Computed values

Nb₃WMo₄ (space group P4/mmm, tetragonal), substitutional Ti impurity at the W site (Ti(W)), 1 of 4 replaced by r2SCAN+SOC → density of states within about 0.4 eV of the Fermi level 0.629 states/eV per atom
Zn₂GeSiAs₄ (space group I-4, tetragonal) by r2SCANh → volume 22 Å³/atom
MgIrZn (space group Imma, orthorhombic), substitutional Au impurity at the Ir site (Au(Ir)), x_Au = 12.5% by HSE12 → density of states within about 0.4 eV of the Fermi level 0.289 states/eV per atom
Al (space group Fm-3m), (001) surface, 8.0 Å film by PBEsol → work function 4.3 eV [experiment: work function 4.41 eV (fcc, (001) face)]
Fe3Pt2 (space group I4/mmm), (101) surface, 7.9 Å film by TM (remark: doubtful: it includes the strain energy of another functional's geometry) → surface energy 2.7 J/m2
SrMgPdAg (space group R3m, rhombohedral), (11-20) surface, 11.5 Å thick by HSE06 (remark: doubtful: it includes the strain energy of another functional's geometry) → surface energy 0.8 J/m2
Pt₄S₂Se₃Te₃ (space group Cm, monoclinic), free-standing 2D crystal, 2-layer stack by rVV10 → density of states within about 0.2 eV of the Fermi level 0.315 states/eV per atom
Zn₅S₄Te (space group I-4, tetragonal), (100) surface, 8.7 Å thick by HSE06 → mean distance to the nearest neighbour 2.252 Å, distance between the film's outermost nuclei 8.096 Å, shortest distance between two atoms 2.136 Å
Mg4Zr5 (space group I4/mmm), (100) surface, 14.1 Å film by HSE12s (remark: doubtful: it includes the strain energy of another functional's geometry) → surface energy 1.5 J/m2
Hf₂Zr₃Sb₃ (space group P6₃/mcm, hexagonal), neutral Zr vacancy (V(Zr)), 32-atom supercell, elemental reference states by r2SCAN+D3(BJ)-ATM → formation energy 1.2 eV
VWRu₆ (space group P-6m2, hexagonal), neutral W-on-Ru antisite (W(Ru)) (site 2 of 2), 24-atom supercell, elemental reference states by HSE06 (remark: doubtful: it includes the strain energy of another functional's geometry) → formation energy -0.3 eV
Sc₂NiIn₂Sn₄ (space group Cmmm, orthorhombic) by N12 → density of states within about 0.2 eV of the Fermi level 0.556 states/eV per atom
CaYAgCu (space group F-43m), Pb substituting for Ag, 1 in 8 by r²SCAN → lattice constant a 7.162 Å, mean distance from the doped site to its 8 nearest neighbours 3.169 Å, change in volume per atom 1.456 %
ZrTi₃C₂S₂ (space group P3m1, trigonal), (11-20) surface, 8.1 Å thick by PBEsol → work function 3.6 eV
HfZrCN (space group P3m1, trigonal), neutral Hf vacancy (V(Hf)) (next to 3 C and 3 N), 32-atom supercell, elemental reference states by HSE06 (remark: doubtful: it includes the strain energy of another functional's geometry) → formation energy 7.3 eV
Hg₂SeTe (space group I-42d, tetragonal), substitutional S impurity at the Te site (S(Te)), 1 of 8 replaced by TM (remark: doubtful: it includes the strain energy of another functional's geometry) → substitution energy 0.0 eV
Pt₄Cu₅Al (space group P-1, triclinic), (001) surface, 11.5 Å thick by MACE-MPA-0 (machine-learned potential) → surface energy 1.6 J/m2
Ti₂AgAl₃ (space group P3m1, trigonal), (11-20) surface, 8.7 Å thick by HSE06 → calculated band gap 0.0 eV
ScAlN₂ (space group Pmc2₁, orthorhombic) by PET-OMAD-S (machine-learned potential) → bulk modulus 138 GPa
Hf₆InN (space group R-3, rhombohedral), (11-20) surface, 12.6 Å thick by PBEsol → work function 3.7 eV
YCo3O6 (space group C2/m) by HSEsol → calculated widest gap near the Fermi level 3.984 eV, calculated gap between filled and empty levels 3.984 eV
Sr2TiSnO6 (space group Fm-3m) by AM05 (remark: doubtful: the cell and its end members may not have kept one structure) → energy of mixing from SrTiO3 and SrSnO3 in the Pm-3m structure -6.296 meV/atom
lithium niobate-type ZnGeO₃, substitutional As impurity at the Zn site (As(Zn)), 1 of 8 replaced by vdW-DF3-opt1 → calculated widest gap near the Fermi level 0.997 eV, calculated gap between filled and empty levels 0.000 eV
Na2H2Cl3F (space group Pm) by HSE06 → density 1.814 g/cm³, mean distance to the nearest neighbour 1.727 Å, mean distance from F to its nearest neighbour 0.990 Å, mean distance from Cl to its nearest neighbour 1.649 Å